LAK + Landauer transport gives the Mg-doped Σ3 (111)[1-10] coherent twin grain boundary of fcc Rh (on Rh sites, solute coverage 5.33 atoms/nm²) (remark: the same calculation in r2SCAN missed its lab check on pure metals' clean boundaries; may not be converged) a ΔRA relative to the clean boundary of 0.359 fΩ m², a RA of 0.427 fΩ m², a mean electron reflectance of 48.8 % and a G/A (Landauer) of 1.143 ×10¹⁵ S/m².

PBEsol + Landauer transport predicts that a CsCl-type RuAl bicrystal with P-for-Al substitution at its Σ5 (210)[001] symmetric tilt boundary (0.84 at/nm² of solute) (remark: the same calculation in r2SCAN missed its lab check on pure metals' clean boundaries; may not be converged) has a ΔRA relative to the clean boundary of 0.17 fΩ m², a RA of 1.87 fΩ m², a mean electron reflectance of 71.4 % and a G/A (Landauer) of 0.3828 ×10¹⁵ S/m².

PBEsol + Landauer transport predicts that tungsten at the symmetric [1-10] tilt boundary Σ3 (112) of fcc iridium (on Ir sites, solute coverage 5.52 atoms/nm²) (remark: the same calculation in r2SCAN missed its lab check on pure metals' clean boundaries; the solute hardly binds there; the solute's site lies off the boundary plane; may not be converged) has a ΔRA relative to the clean boundary of 0.214 fΩ m², a RA of 0.776 fΩ m², a mean electron reflectance of 61.0 % and a G/A (Landauer) of 0.7853 ×10¹⁵ S/m².

LAK + Landauer transport predicts that Si-decorated Σ11 (332)[1-10] STGB of FCC Cu (on Cu sites, solute coverage 0.83 atoms/nm²) (remark: the same calculation in r2SCAN missed its lab check on pure metals' clean boundaries; may not be converged) has a ΔRA relative to the clean boundary of 0.023 fΩ m², a RA of 0.210 fΩ m², a mean electron reflectance of 19.0 % and a G/A (Landauer) of 0.9070 ×10¹⁵ S/m².

r2SCAN + Landauer transport predicts that substitutional Ti on Ni sites at the Σ3 (111)[1-10] STGB in CsCl-structured NiAl (1.76 at/nm² of solute) (remark: this method missed its lab check on pure metals' clean boundaries; may not be converged) has a ΔRA relative to the clean boundary of 0.564 fΩ m², a RA of 1.26 fΩ m², a mean electron reflectance of 57.7 % and a G/A (Landauer) of 0.4567 ×10¹⁵ S/m².

PBEsol + spin-orbit coupling + Landauer transport gives Al at the Σ5 (310)[001] symmetric tilt grain boundary in bcc W (substituting for W, 3.15 solute atoms per nm²) (remark: the same calculation in r2SCAN missed its lab check on pure metals' clean boundaries; may not be converged) a ΔRA relative to the clean boundary of 0.45 fΩ m², a RA of 1.69 fΩ m², a mean electron reflectance of 57.7 % and a G/A (Landauer) of 0.3411 ×10¹⁵ S/m².

r2SCAN + Landauer transport predicts that Ru substituting for Cu at the Σ5 (310)[001] symmetric tilt grain boundary in θ-CuAl2 (1.1 at/nm² of solute) (remark: this method missed its lab check on pure metals' clean boundaries; may include another fault beside the boundary; the solute hardly binds there; the solute's site lies off the boundary plane; may not be converged) has a ΔRA relative to the clean boundary of 0.093 fΩ m², a RA of 0.596 fΩ m², a mean electron reflectance of 35.5 % and a G/A (Landauer) of 0.5966 ×10¹⁵ S/m².